First-principles data

Al4 Ni5 Zr1 in No. 123, V_Ni^{×} (site 2 of 3), 40 atoms per supercell by LDA -> density of electronic states g(E) within roughly 0.4 eV on either side of the Fermi level 0.579 states/eV per atom
Mo2 O6 V1 in No. 136 by GAM -> density of electronic states g(E) within roughly 0.4 eV on either side of the Fermi level 0.518 states/eV per atom, spin polarisation in the vicinity of the Fermi level 35.28 %, highest spin magnetic moment among all atomic sites 1.431 μB
L12 TaCo3 in Pm-3m, Mn substituting for Co, 1 in 24 by r²SCAN -> density of electronic states g(E) within roughly 0.4 eV on either side of the Fermi level 0.677 states/eV per atom, spin polarisation in the vicinity of the Fermi level -83.21 %, total magnetic moment per cell 16.56 μB, highest spin magnetic moment among all atomic sites 3.030 μB
V2PdAgS4 in P-3m1, neutral V-on-Ag antisite, 32-atom cell by PBEsol -> density of electronic states g(E) within roughly 0.4 eV on either side of the Fermi level 0.508 states/eV per atom, spin polarisation in the vicinity of the Fermi level 17.88 %, total magnetic moment per cell 3.512 μB, highest spin magnetic moment among all atomic sites 2.566 μB
ordered HfSe1.4Te0.6 in No. 156, V_Te^{×} (site 1 of 3), 45 atoms per supercell by HISS -> density of electronic states g(E) within roughly 0.4 eV on either side of the Fermi level 0.236 states/eV per atom
Y2Ni4Ge3Si in P-4m2, neutral Ge-on-Ni antisite (site 1 of 3), 30-atom cell by HSE12s -> density of electronic states g(E) within roughly 0.4 eV on either side of the Fermi level 0.317 states/eV per atom
Al3 Cu2 in No. 164, Ni_Al (11-fold site), 1 out of 18 by PBEsol -> density of electronic states g(E) within roughly 0.4 eV on either side of the Fermi level 0.245 states/eV per atom
Co2 In4 Sc3 in No. 174, Fe_Co (6-fold site), 1 out of 6 by r²SCAN -> density of electronic states g(E) within roughly 0.4 eV on either side of the Fermi level 0.564 states/eV per atom, spin polarisation in the vicinity of the Fermi level -27.27 %, total magnetic moment per cell 4.179 μB, highest spin magnetic moment among all atomic sites 2.670 μB
L10 CoPt in No. 123, Be_Co, 1 out of 16 by PBEsol -> density of electronic states g(E) within roughly 0.4 eV on either side of the Fermi level 1.137 states/eV per atom, spin polarisation in the vicinity of the Fermi level -53.20 %, total magnetic moment per cell 33.32 μB, highest spin magnetic moment among all atomic sites 1.919 μB
Cu1 Ir5 Mo1 W5 in No. 6 by SOGGA -> density of electronic states g(E) within roughly 0.4 eV on either side of the Fermi level 0.595 states/eV per atom
Co1 Cu10 Pd1 Pt2 in No. 6 by r²SCAN -> density of electronic states g(E) within roughly 0.4 eV on either side of the Fermi level 0.386 states/eV per atom, spin polarisation in the vicinity of the Fermi level -19.18 %, highest spin magnetic moment among all atomic sites 1.918 μB
HfMoCr4 in F-43m, neutral Cr vacancy, 24-atom cell by AM05 -> density of electronic states g(E) within roughly 0.4 eV on either side of the Fermi level 0.998 states/eV per atom
Al2 Co1 Fe1 in No. 123, +2.25% biaxial strain in the (001) plane by r²SCAN (remark: doubtful) -> density of electronic states g(E) within roughly 0.4 eV on either side of the Fermi level 0.597 states/eV per atom, spin polarisation in the vicinity of the Fermi level -52.30 %, highest spin magnetic moment among all atomic sites 1.270 μB
Cd6 S1 Se5 in No. 65, V_Cd^{×} (site 2 of 4), 24 atoms per supercell by MGGAC -> density of electronic states g(E) within roughly 0.4 eV on either side of the Fermi level 0.530 states/eV per atom
Be2Ag4SiGeTe8 in Amm2 by r²SCAN -> density of electronic states g(E) within roughly 0.4 eV on either side of the Fermi level 0.187 states/eV per atom
Ca2RhPdN in P4/mmm, neutral Ca-on-Pd antisite, 40-atom cell by HISS (remark: doubtful: the average over energy may be far from the value at the Fermi level itself, and can even change the other way) -> density of electronic states g(E) within roughly 0.4 eV on either side of the Fermi level 0.298 states/eV per atom
Al1 Ca2 La1 N1 in No. 123, V_Al^{×}, 30 atoms per supercell by HSEsol+SOC -> density of electronic states g(E) within roughly 0.4 eV on either side of the Fermi level 0.499 states/eV per atom
AlB2-type magnesium diboride in No. 191, Cr_Mg, 1 out of 8 by SCAN -> density of electronic states g(E) within roughly 0.4 eV on either side of the Fermi level 0.304 states/eV per atom, spin polarisation in the vicinity of the Fermi level 2.55 %, total magnetic moment per cell 1.127 μB, highest spin magnetic moment among all atomic sites 0.833 μB
Ti5Se4 in I4/m, Zr substituting for Ti (7-fold site), 1 in 15 by PBEsol -> density of electronic states g(E) within roughly 0.4 eV on either side of the Fermi level 0.740 states/eV per atom
Ge3 O1 Y5 in No. 193, Lu_Y (8-fold site), 1 out of 20 by mTASK -> density of electronic states g(E) within roughly 0.4 eV on either side of the Fermi level 0.324 states/eV per atom
IrPt4Pd3 in C2/m, neutral Pd-on-Ir antisite, 32-atom cell by r²SCAN -> density of electronic states g(E) within roughly 0.4 eV on either side of the Fermi level 1.430 states/eV per atom
ordered HfPtSe1.5Te2.5 in No. 8, Sb_Te (site 4 of 5), dopant: Sb, 10% by LDA -> density of electronic states g(E) within roughly 0.4 eV on either side of the Fermi level 0.257 states/eV per atom
In1 Ir4 Sb3 Sr2 in No. 21, Sn_Sb (4-fold site), 1 out of 9 by PBEsol -> density of electronic states g(E) within roughly 0.4 eV on either side of the Fermi level 0.566 states/eV per atom
Au8 Bi1 Cu4 in No. 12, Bi_Au^{×} (site 2 of 4), 26 atoms per supercell by vdW-DF-C09 -> density of electronic states g(E) within roughly 0.4 eV on either side of the Fermi level 0.349 states/eV per atom
Ti2As in P31m by LDA -> density of electronic states g(E) within roughly 0.4 eV on either side of the Fermi level 0.981 states/eV per atom
Ti3In in Pm-3m, neutral Ti-on-In antisite, 32-atom cell by r²SCAN -> density of electronic states g(E) within roughly 0.4 eV on either side of the Fermi level 1.250 states/eV per atom
ordered Sn0.375Ge0.625 in No. 115 by PBEsol -> density of electronic states g(E) within roughly 0.4 eV on either side of the Fermi level 0.095 states/eV per atom
La6RuIr2Rh in R3, neutral Rh interstitial, 30-atom cell by TASK -> density of electronic states g(E) within roughly 0.4 eV on either side of the Fermi level 0.449 states/eV per atom
1T-silicon ditelluride in No. 164, Al_Si, dopant: Al, 4.17% by r2SCAN+D3(BJ) -> density of electronic states g(E) within roughly 0.4 eV on either side of the Fermi level 0.433 states/eV per atom
TiMoAlN in P-3m1 by PBEsol -> density of electronic states g(E) within roughly 0.4 eV on either side of the Fermi level 0.604 states/eV per atom
Al4 Ni1 Si2 Y2 in No. 12, Pd_Ni, 1 out of 4 by LDA -> density of electronic states g(E) within roughly 0.4 eV on either side of the Fermi level 0.341 states/eV per atom
Sr2Ni in P-1 by vdW-DF2 -> density of electronic states g(E) within roughly 0.4 eV on either side of the Fermi level 0.968 states/eV per atom